formula  space group  case  theory  surface energy [J/m2]
Li₂SrSnSe₄ (lithium strontium tin selenide)  I-42m, #121  (100)-oriented surface, 3.5 Å slab  r2SCAN  0.38
thallium(I) chloride  Fm-3m, #225  (110)-oriented surface, 11.2 Å slab  PBEsol  0.19